Calculated properties

1. triclinic RbSbS2 in P-1, #2: r2SCAN+rVV10 net spin moment 0.00 μ_B/atom
2. trigonal Cs3Fe2Cl9 in P-3m1, #164: r2SCAN+U+rVV10 net spin moment 0.00 μ_B/atom
3. monoclinic ZnPSeS2 in C2/m, #12: DFT (r2SCAN) net spin moment 0.00 μ_B/atom
4. tetragonal ordered FeGe0.5Si0.5 in P4/mmm, #123: DFT (r2SCAN) net spin moment 0.00 μ_B/atom; vs lab value: FeGe0.5Si0.5 (alloy, cubic FeSi type, P213): saturation moment per atom 0.1 μB (polycrystal, 5 K, spontaneous moment, SQUID magnetometry)
5. monoclinic Hf2CoGe2 in C2/m, #12: DFT (r2SCAN) net spin moment 0.00 μ_B/atom
6. tetragonal HfTiRe in P4/nmm, #129: DFT (r2SCAN) (remark: the magnetic order is undecided) net spin moment 0.39 μ_B/atom
7. rhombohedral ordered Ba0.5Sr3.5Al6O12Se in R3m, #160: hybrid DFT (HSE06) net spin moment 0.00 μ_B/atom
8. Mn23SnF48 in P1: r2SCAN+U net spin moment 0.07 μ_B/atom
9. Li2Cd3O4 in R-3m: DFT (r2SCAN) net spin moment 0.00 μ_B/atom
10. orthorhombic Ba24Mn7O36(AsO4) in Imm2, #44: r2SCAN+U (remark: the magnetic order is undecided) net spin moment 0.03 μ_B/atom
11. monoclinic FePO4 in P21/c: r2SCAN+U net spin moment 0.00 μ_B/atom
12. orthorhombic AgCdVO4 in Pnma, #62: DFT (r2SCAN) net spin moment 0.00 μ_B/atom
13. monoclinic ordered CdSnSb1.5As0.5 in C2, #5: DFT (r2SCAN) net spin moment 0.00 μ_B/atom
14. monoclinic K3AuI6 in P21/c, #14: r2SCAN+rVV10 net spin moment 0.00 μ_B/atom
15. monoclinic V3Se4 in C2/m, #12: r2SCAN+rVV10 net spin moment 0.00 μ_B/atom
16. cubic Ti3AlC in Pm-3m, #221: DFT (r2SCAN) net spin moment 0.00 μ_B/atom
17. trigonal Ba3CeCr2O9 in P-3m1, #164: DFT (r2SCAN) (remark: the magnetic order is undecided) net spin moment 0.00 μ_B/atom
18. rhombohedral MgSnO3 in R3c, #161: hybrid DFT (HSE06) net spin moment 0.00 μ_B/atom
19. tetragonal MnCo5Al2 in P4/mmm, #123: DFT (r2SCAN) net spin moment 1.25 μ_B/atom
20. orthorhombic Cs2CoO3 in Cmce, #64: r2SCAN+U net spin moment 0.00 μ_B/atom
21. trigonal Sc2Zr3N4 in P-3m1, #164: DFT (r2SCAN) (remark: the magnetic order is undecided) net spin moment 0.05 μ_B/atom
22. trigonal ordered Sr0.875Ca0.125Ta4O11 in P312, #149: DFT (r2SCAN) net spin moment 0.00 μ_B/atom
23. cubic KTaO3 in Pm-3m, #221: DFT (LDA) net spin moment 0.00 μ_B/atom
24. monoclinic AlC4N2H4Br3 in C2/c, #15: r2SCAN+D4 net spin moment 0.00 μ_B/atom